Task: estimate the r²SCAN result for AlMoFe2 in Fm-3m.
Answer: volume 13 Å³ per atom